Computed values

Q: What does SCAN give for ordered InP₀.₅Sb₀.₅ (space group R-3m)?
A: The DOS(E_F) is 0.476 states/eV per atom.

Q: What does r2SCAN give for ZrPtS4 (space group P2/m)?
A: The effective mass of electrons is 0.45 mₑ.